With r2SCAN+rVV10, we obtain for the reaction B-N + CH3OH → B-OCH3 + H-N of one molecule with one B-N bond in H-containing amorphous SiBCN (8 at.% H, simulated as Si₂₈B₂₄N₅₄C₈H₁₀) (at one 1.47 Å bond picked for a low product, with the attacked B bonded to 3 N, and the leaving N to 3 B at angles of 96° and 118° to the bond, in the product) (remark: the glass is a bond-switching model; the molecule splits at another bond first; the attacked bond doesn't fully break) a Bader charge of the attacked B of 2.32 e, a Bader charge of the leaving N of -1.91 e, a Bader charge of the molecule's O of -1.37 e and a Bader charge of the transferred H of 0.43 e.
With HSE06, we obtain for Si on Ga's site with added H near the interface of Si3N4 on the polar faces of GaN (5.9 Å into the GaN from interface 1, the Ga face, (0001), of GaN against Si3N4) (remark: one site in one model; the passivant doesn't stay bonded at the defect; not checked against measurements) a passivation reaction energy (negative if exothermic) exchanging atoms with H2 molecules (Fermi level at mid-gap of GaN) of 1.08 eV.
Calculations on heavily doped AlP (F-43m) with 1.56% substitution of P by Se ([Se] = 3.8×10²⁰ cm⁻³) (periodic array of neutral dopants, at the undoped r2SCAN lattice, no spin-orbit coupling) with TASK on r2SCAN geometries (remark: not checked against measurements) yield a number of free electrons per dopant of 1.
Calculations on the second transition state in the aqueous cleavage of the B-O bond of B(OH)2-OSi(OH)3 (a cluster model of borosilicate glass) by H3PO4 (1 further explicit water, etchant at 1 mol/L, associative path; at this point: B-O breaks and H transfer) with B3LYP-D4/C-PCM yield a B-O distance (bond to the leaving group) of 1.610 Å and a magnitude of the imaginary frequency of 532 cm-1.
Calculations on the product complex of the gas-phase protolysis Rh(Me-amd)(CO)2 + N2H4 → Rh(NH2NH)(CO)2 + HMe-amd (singlet; HMe-amd: N,N'-dimethylacetamidine, Me-amd: N,N'-dimethylacetamidinate) with ωB97M-V//ωB97X-D3(BJ) (remark: not checked against measurements) yield an enthalpy at 298 K relative to the separated reactants of -19.9 kJ/mol.
With r2SCAN on HSE06 geometries, we obtain for a Re atom occupying an Al lattice site in sapphire (alumina) (charge -1, spin 1/2, about C1 symmetry, nucleus: Al with 6 O at 1.85 to 2.00 Å, 3.55 Å from the atom with the most spin) a quadrupole coupling eQVzz/h of ²⁷Al of -5.21 MHz and a net spin on the atom (in its Voronoi cell) of 0.004 electrons.
Calculations on an In atom (bonded to 5 O; 3.20 Å from the defect) at an O vacancy holding one H (charge +1; as H on metal; the missing O was bonded to 1 In and 2 Ga; nearest metals In at 1.6 Å, Ga at 1.9 Å, Ga at 3.2 Å, In at 3.2 Å and Ga at 3.3 Å) in amorphous In-Ga-O with In:Ga = 2:1 with LAK on r2SCAN geometries (remark: such values missed their lab check, which had only other elements; a learned potential made the glass; includes a lasting rearrangement of the glass) yield a quadrupole coupling C_Q of ¹¹⁵In of -232 MHz.
Calculations on I on P's site in Ga3AlP4 (P-43m) (an ordered alloy) with r2SCAN yield a distance from the I atom to its nearest neighbour, Al (charge +2) of 2.72 Å, a displacement of the I atom from the lattice site (charge +2) of 0.02 Å, a distance from the I atom to its nearest neighbour, Al (charge 0) of 2.66 Å and a displacement of the I atom from the lattice site (charge 0) of 0.06 Å.